DFT results

With r2SCAN+rVV10, we obtain for the reaction PhSH → SPh* + H* (by S-H scission, opening one of the surface's Si-O bonds; PhSH = benzenethiol) on amorphous SiO₂ surface with an OH density of 4.1 nm⁻² (1.45 nm² of surface per supercell) (remark: one patch of a glass that a learned potential made; the slab has a lower form) a dTS(H–O) of the bond formed in the reaction of 1.29 angstrom, a dTS(S–Si) of the bond formed in the reaction of 2.37 angstrom, a S–H separation at the saddle point for the bond that breaks of 1.56 angstrom, an O–Si separation at the saddle point for the bond that breaks of 1.87 angstrom and a lower bound on the imaginary frequency along the reaction coordinate at the transition state of 937 1/cm.
Calculations on the reaction C4H9S* → C4H8 + S* + H* at a full inhibitor layer of butanethiol (bound by BuSH + OH* → C4H9S* + H2O; 3.1 per nm²) on amorphous Ta₂O₅ surface with an OH density of 4.7 nm⁻² (1.27 nm² of surface per supercell) with r2SCAN+rVV10 (remark: one patch of a glass that a learned potential made; the slab has a lower form) yield a dTS(H–O) of the bond formed in the reaction of 1.26 angstrom, a S–C separation at the saddle point for the bond that breaks of 2.58 angstrom, a C–H separation at the saddle point for the bond that breaks of 1.36 angstrom, a lower bound on the imaginary frequency along the reaction coordinate at the transition state of 1014 1/cm and a zero-point energy correction to the activation energy of -0.19 eV.
Calculations on the reaction EtOH → OEt* + H* (by O-H scission; EtOH = ethanol) on amorphous Al2O3 with 7.2 OH per nm² (1.11 nm² cell) with r2SCAN+rVV10 (remark: one patch of a glass that a learned potential made; the slab has a lower form) yield a dTS(H–O) of the bond formed in the reaction of 1.09 angstrom, a dTS(O–Al) of the bond formed in the reaction of 1.81 angstrom, an O–H separation at the saddle point for the bond that breaks of 1.37 angstrom and a lower bound on the imaginary frequency along the reaction coordinate at the transition state of 163 1/cm.
With r2SCAN+rVV10, we obtain for the reaction O-H* + O-Hf(OMe)3* → (O)2Hf(OMe)2* + MeOH (later ligand exchange; following O-H* + Hf(OMe)4 → O-Hf(OMe)3* + MeOH; the grafted Hf is bonded to two O of the surface) on hydroxylated (-111) surface of monoclinic HfO₂, bearing 2.3 terminal and 2.3 bridging OH groups per square nanometre (slab model with a 1.31 nm² lateral cell) a transition-state interatomic distance of the H–O bond made in the reaction of 1.12 angstrom, a transition-state interatomic distance of the O–H bond broken in the reaction of 1.38 angstrom, a transition-state interatomic distance of the Hf–O bond broken in the reaction of 2.20 angstrom and a νi(TS), lower bound of 186 1/cm.
With r2SCAN+rVV10, we obtain for the reaction O-H* + MoOF4 → O-MoF4(OH)* on hydroxylated monoclinic ZrO2(-111), with 4.5 bridging OH per nm² (1.33 nm² cell) (remark: other bonds change too) a dTS(H–O) of the bond formed in the reaction of 1.19 angstrom, a dTS(Mo–O) of the bond formed in the reaction of 1.92 angstrom, an O–H separation at the saddle point for the bond that breaks of 1.27 angstrom and a lower bound on the imaginary frequency along the reaction coordinate at the transition state of 1668 1/cm.
With r2SCAN+rVV10, we obtain for the reaction BuPO3H2 → O2P(OH)Bu* + H* (by O-H scission; BuPO3H2 = butylphosphonic acid) on amorphous WO3 with 4.1 OH per nm² (a model of tungsten's native oxide) (1.46 nm² cell) (remark: one patch of a glass that a learned potential made) a dTS(H–O) of the bond formed in the reaction of 1.08 angstrom, a dTS(O–W) of the bond formed in the reaction of 2.02 angstrom, an O–H separation at the saddle point for the bond that breaks of 1.38 angstrom and a lower bound on the imaginary frequency along the reaction coordinate at the transition state of 80 1/cm.